DFT results

Compound, Symmetry, Functional, Energy of mixing from LiTaO3 and LiNbO3 in the R3c structure [meV/atom]
ordered LiTa₀.₅Nb₀.₅O₃, R3, PET-OMat-S (machine-learned potential), 2.717
ordered LiTa₀.₇₅Nb₀.₂₅O₃, R3, PBEsol, 1.301